DFT results

formula	space group	theory	bulk modulus B [GPa]
ordered Mg$_{0.5}$Zn$_{0.5}$Se	Cm, monoclinic	DFT-PBEsol	55
TiNb4	R-3m	DFT-PBEsol	167